Q: What does r2SCAN give for a Ga dangling bond (backed by two As and one O) near the interface of Al2O3 on Ga-terminated GaAs(001) (0.8 Å into the GaAs from interface 1, the upper cation-terminated (001) face of GaAs against Al2O3, total charge +1, reaction: Ga-H → bare Ga + H in a nearby bond) (remark: one path at one site in one model; the bonds that change differ from those named; the products have a lower arrangement; not checked against measurements)?
A: The energy of the final state relative to the neutral passivated site alone and a hole at the valence edge of GaAs is 1.32 eV.